Calculated properties

DFT-r2SCAN gives a dilute Mg impurity in intermetallic FeCo4Ga in C2/m an enthalpy of dissolution per Mg atom of 0.16 eV, a dissolution energy of magnesium at saturation of 0.32 eV and a volume change per Mg solute atom of 2.8 Å3.
DFT-r2SCAN gives a dilute Mg impurity in intermetallic CoRu in Pmma an enthalpy of dissolution per Mg atom of 0.29 eV, a dissolution energy of magnesium at saturation of 0.52 eV and a volume change per Mg solute atom of 2.6 Å3.
DFT-r2SCAN gives a dilute Mg impurity in intermetallic HfTa5Mo6 in Immm an enthalpy of dissolution per Mg atom of 0.99 eV, a dissolution energy of magnesium at saturation of 1.01 eV and a volume change per Mg solute atom of 3.2 Å3.